First-principles data

YbPdPb (space group P-62m) / r2SCAN / number of 6s electrons per lead atom in filled states: 1.4 / lead 6s band centre (filled states only, Fermi level at zero): -9.02 eV / number of 6p electrons per lead atom in filled states: 2.6 / lead 6p band centre (filled states only, Fermi level at zero): -2.61 eV